Calculated properties

formula	symmetry	method	result
MnNiSi	P-62m	r²SCAN	unscreened intraband plasma energy 2.88 eV; minimum unscreened ħω_p over polarizations 2.57 eV; lowest volume plasmon energy E<sub>p</sub> 19.60 eV; total solar absorptance of an opaque surface 46 %; T<sub>vis</sub> of a 10 nm film 26 %; spectral extent of optical hyperbolicity 0.00 eV
MgPd6Zn	P4/mmm	r²SCAN	unscreened intraband plasma energy 5.63 eV; minimum unscreened ħω_p over polarizations 5.44 eV; localized surface plasmon resonance quality factor −ε<sub>1</sub>/ε<sub>2</sub> at 633 nm 0.30; total solar absorptance of an opaque surface 31 %; T<sub>vis</sub> of a 10 nm film 23 %; spectral extent of optical hyperbolicity 0.00 eV